Calculated properties

* amorphous In-Ga-Zn oxide (In:Ga:Zn = 3:1:2), O atom (bonded to 2 In and 1 Zn; 3.82 Å from the defect) at interstitial H (charge -1; as a hydroxyl; nearest metals Zn at 2.3 Å, Zn at 2.5 Å, In at 2.8 Å, In at 2.8 Å and Zn at 2.9 Å): HSE06 on r2SCAN geometries (remark: such values missed their lab check; a learned potential made the glass; it may ionize in a larger cell; metals trap two of the electrons, and in HSE06 such forms are almost never as stable as charge +1) quadrupole coupling C_Q of ¹⁷O 5.45 MHz
* In-Ga-Zn oxide (amorphous, 2:3:1 metal atomic ratio), O atom (bonded to 3 Ga at 1.85 to 1.90 Å) (the lower in coupling of 2 such), quenched sample no. 1, free of defects: r2SCAN with semicore states (remark: such values missed their lab check; a learned potential made the glass) quadrupole coupling C_Q of ¹⁷O 5.33 MHz
* amorphous InGaZnO4, O atom (bonded to 2 In, 1 Ga and 1 Zn at 1.94 to 2.32 Å), defect-free, quenched sample 1: HSE06 on r2SCAN geometries (remark: such values missed their lab check; a learned potential made the glass) quadrupole coupling C_Q of ¹⁷O -3.33 MHz
* In-Ga-Zn oxide (amorphous, 1:3:2 metal atomic ratio), O atom (bonded to 2 Ga and 2 Zn at 1.82 to 2.41 Å), quenched sample no. 2, free of defects: HSE06 on r2SCAN geometries (remark: such values missed their lab check; a learned potential made the glass) quadrupole coupling C_Q of ¹⁷O -4.06 MHz
* In-Ga-Zn oxide (amorphous, 2:1:1 metal atomic ratio), O atom (bonded to 2 In and 1 Ga; 3.74 Å from the defect) at interstitial H (charge -1; as H on metal; nearest metals Ga at 1.8 Å, In at 2.0 Å, Zn at 2.5 Å, In at 3.1 Å and Ga at 3.2 Å): LAK on r2SCAN geometries (remark: such values missed their lab check; a learned potential made the glass; usually not the lowest form at this charge) quadrupole coupling C_Q of ¹⁷O 3.95 MHz
* Ga2O3 (amorphous), O atom (bonded to 3 Ga; 3.59 Å from the defect) at an O vacancy holding two H (charge +2; as one H on metal and a hydroxyl; the missing O was bonded to 3 Ga; nearest metals Ga at 1.8 Å, Ga at 1.9 Å, Ga at 2.2 Å, Ga at 2.8 Å and Ga at 2.9 Å): DFT (r2SCAN) (remark: such values missed their lab check; a learned potential made the glass) quadrupole coupling C_Q of ¹⁷O -3.26 MHz, field-gradient asymmetry η 0.74
* amorphous Ga-Zn oxide (Ga:Zn = 1:1), O atom (bonded to 2 Ga at 1.78 Å), defect-free, quenched sample 1: r2SCAN with semicore states (remark: such values missed their lab check; a learned potential made the glass) quadrupole coupling C_Q of ¹⁷O -4.99 MHz
* In2O3 (amorphous), O atom (bonded to 3 In at 2.06 to 2.21 Å), quenched sample no. 4, free of defects: HSE06 on r2SCAN geometries (remark: such values missed their lab check; a learned potential made the glass) quadrupole coupling C_Q of ¹⁷O 5.01 MHz
* In-Ga-Zn oxide (amorphous, 10:1:1 metal atomic ratio), O atom (bonded to 3 In; 3.88 Å from the defect) at interstitial H (charge +1; as a hydroxyl; nearest metals In at 2.5 Å, In at 2.6 Å, In at 2.6 Å, In at 2.9 Å and In at 3.1 Å): HSE06 on r2SCAN geometries (remark: such values missed their lab check; a learned potential made the glass) quadrupole coupling C_Q of ¹⁷O -4.62 MHz
* In-Ga-Zn oxide (amorphous, 2:1:2 metal atomic ratio), O atom (bonded to 2 Ga and 2 Zn; 3.65 Å from the defect) at interstitial H (charge +1; as a hydroxyl; nearest metals Ga at 2.3 Å, Zn at 2.5 Å, In at 2.5 Å, Ga at 2.6 Å and Zn at 2.9 Å): DFT (r2SCAN) (remark: such values missed their lab check; a learned potential made the glass) quadrupole coupling C_Q of ¹⁷O 3.88 MHz, field-gradient asymmetry η 0.68
* In-Ga-Zn oxide (amorphous, 5:1:6 metal atomic ratio), O atom (bonded to 2 In and 1 Zn; 2.89 Å from the defect) at an O vacancy holding one H (charge +1; as H on metal; the missing O was bonded to 3 In; nearest metals In at 2.1 Å, In at 2.3 Å, In at 2.6 Å, In at 2.9 Å and In at 3.3 Å): LAK on r2SCAN geometries (remark: such values missed their lab check; a learned potential made the glass) quadrupole coupling C_Q of ¹⁷O 4.36 MHz
* amorphous oxide of In and Ga in the atomic ratio 2:1, O atom (bonded to 1 In and 2 Ga; 3.35 Å from the defect) at an O vacancy (charge +2; the missing O was bonded to 2 In and 1 Ga; nearest metals Ga at 1.8 Å, In at 2.5 Å, In at 2.6 Å, In at 2.9 Å and In at 3.4 Å): DFT (r2SCAN) (remark: such values missed their lab check; a learned potential made the glass; includes a lasting rearrangement of the glass) quadrupole coupling C_Q of ¹⁷O 5.98 MHz, field-gradient asymmetry η 0.49
* In-Ga-Zn oxide (amorphous, 3:2:1 metal atomic ratio), O atom (bonded to 4 In; 3.21 Å from the defect) at an O vacancy holding two H (charge 0; as two H on metals; the missing O was bonded to 2 In, 1 Ga and 1 Zn; nearest metals Zn at 1.9 Å, Ga at 2.1 Å, In at 2.5 Å, In at 3.1 Å and In at 3.6 Å): HSE06 on r2SCAN geometries (remark: such values missed their lab check; a learned potential made the glass) quadrupole coupling C_Q of ¹⁷O 2.42 MHz
* amorphous oxide of Ga and Zn in the atomic ratio 2:1, O atom (bonded to 2 Ga and 2 Zn; 2.88 Å from the defect) at an O vacancy holding one H (charge -1; as H on metal; the missing O was bonded to 2 Ga and 1 Zn; nearest metals Ga at 1.4 Å, Zn at 1.5 Å, Ga at 2.1 Å, Zn at 3.1 Å and Ga at 3.3 Å): HSE06 on r2SCAN geometries (remark: such values missed their lab check; a learned potential made the glass; metals trap two of the electrons, and in HSE06 such forms are almost never as stable as charge +1) quadrupole coupling C_Q of ¹⁷O 3.49 MHz
* amorphous In-Ga oxide (In:Ga = 3:1), O atom (bonded to 3 In; 2.58 Å from the defect) at interstitial H (charge -1; as H on metal; nearest metals In at 1.8 Å, In at 1.9 Å, Ga at 3.1 Å, In at 3.2 Å and In at 3.4 Å): HSE06 on r2SCAN geometries (remark: such values missed their lab check; a learned potential made the glass; usually not the lowest form at this charge; includes a lasting rearrangement of the glass) quadrupole coupling C_Q of ¹⁷O -4.28 MHz
* In-Ga-Zn oxide (amorphous, 1:3:6 metal atomic ratio), O atom (bonded to 1 In and 2 Ga; to 1 In, 2 Ga and 1 Zn without the defect; 1.99 Å from the defect) at an O vacancy (charge +2; the missing O was bonded to 2 In, 1 Ga and 1 Zn; nearest metals In at 2.0 Å, Zn at 2.2 Å, Ga at 2.3 Å, In at 2.7 Å and Zn at 3.3 Å): HSE06 on r2SCAN geometries (remark: such values missed their lab check; a learned potential made the glass; includes a lasting rearrangement of the glass) quadrupole coupling C_Q of ¹⁷O 5.54 MHz
* amorphous In-Ga-Zn oxide (In:Ga:Zn = 1:2:1), O atom (bonded to 3 In at 2.06 to 2.11 Å), defect-free, quenched sample 1: LAK on r2SCAN geometries (remark: such values missed their lab check; a learned potential made the glass) quadrupole coupling C_Q of ¹⁷O 5.36 MHz
* amorphous oxide of Ga and Zn in the atomic ratio 1:2, O atom (bonded to 2 Ga and 1 Zn at 1.83 to 1.99 Å), quenched sample no. 2, free of defects: DFT (r2SCAN) (remark: such values missed their lab check; a learned potential made the glass) quadrupole coupling C_Q of ¹⁷O 4.34 MHz, field-gradient asymmetry η 0.40
* amorphous oxide of Ga and Zn in the atomic ratio 1:5, O atom (bonded to 3 Zn; 2.77 Å from the defect) at interstitial H (charge +1; as a hydroxyl; nearest metals Zn at 2.3 Å, Zn at 2.4 Å, Zn at 2.5 Å, Zn at 2.7 Å and Zn at 3.0 Å): HSE06 on r2SCAN geometries (remark: such values missed their lab check; a learned potential made the glass) quadrupole coupling C_Q of ¹⁷O 3.06 MHz
* amorphous oxide of In and Zn in the atomic ratio 1:2, O atom (bonded to 1 In and 3 Zn at 1.97 to 2.07 Å), quenched sample no. 2, free of defects: DFT (r2SCAN) (remark: such values missed their lab check; a learned potential made the glass) quadrupole coupling C_Q of ¹⁷O -1.20 MHz, field-gradient asymmetry η 0.47
* amorphous oxide of In and Zn in the atomic ratio 1:1, O atom (bonded to 2 In and 2 Zn; 3.82 Å from the defect) at interstitial H (charge +1; as a hydroxyl; nearest metals Zn at 2.5 Å, Zn at 2.6 Å, Zn at 2.6 Å, Zn at 2.7 Å and Zn at 2.7 Å): LAK on r2SCAN geometries (remark: such values missed their lab check; a learned potential made the glass; the structure isn't a minimum in HSE06; includes a lasting rearrangement of the glass) quadrupole coupling C_Q of ¹⁷O -1.80 MHz
* amorphous In-Zn oxide (In:Zn = 2:1), O atom (bonded to 5 In at 2.23 to 2.43 Å), defect-free, quenched sample 2: LAK on r2SCAN geometries (remark: such values missed their lab check; a learned potential made the glass) quadrupole coupling C_Q of ¹⁷O 2.75 MHz
* In-Ga-Zn oxide (amorphous, 2:2:1 metal atomic ratio), O atom (bonded to 2 In and 1 Zn; 3.06 Å from the defect) at interstitial H (charge +1; as a hydroxyl; nearest metals Ga at 2.4 Å, Zn at 2.6 Å, In at 2.7 Å, Ga at 2.8 Å and In at 2.9 Å): HSE06 on r2SCAN geometries (remark: such values missed their lab check; a learned potential made the glass) quadrupole coupling C_Q of ¹⁷O 3.48 MHz
* amorphous In-Ga oxide (In:Ga = 1:5), O atom (bonded to 1 In and 2 Ga; 3.44 Å from the defect) at an O vacancy holding one H (charge +1; as H on metal; the missing O was bonded to 1 In and 2 Ga; nearest metals Ga at 1.8 Å, In at 2.2 Å, Ga at 2.3 Å, Ga at 3.4 Å and Ga at 3.7 Å): LAK on r2SCAN geometries (remark: such values missed their lab check; a learned potential made the glass) quadrupole coupling C_Q of ¹⁷O 4.34 MHz